Simulation summary

| Compound | Symmetry | System | Theory | Remark | Specific surface energy [J m-2] |
|---|---|---|---|---|---|
| Bi2SnZr6(10-10) surface | P-62m, No. 189 | 13.3-Å-thick slab | SOGGA | doubtful: it includes the strain energy of another functional's geometry | 1.5 |
| β-ThSi2(10-11) surface | - | 10.7-Å-thick slab | hybrid DFT (HSE06) | doubtful: it includes the strain energy of another functional's geometry | 1.0 |